According to PBEsol, the band of the C-C stretch of CH bonded to two C and Ru (mixed with the bend of CH bonded to two C and Ru; the lower in wavenumber of 2 such; 2 modes per cell) at the reacting site before the step O-Ru(EtCp)* + N2H4 → O-Ru(NHNH2)* + EtCpH (earlier: Ru(EtCp)(dmpd) binds at O-H and loses dmpd as Hdmpd; dmpd = 2,4-dimethylpentadienyl) on (101) surface of α-cristobalite SiO₂ with 4.9 Q³ silanols/nm² (1.6 nm² supercell) (remark: another conformer than in r2SCAN+rVV10) has an avg. bond length (stretching bonds) of 1.439 Å.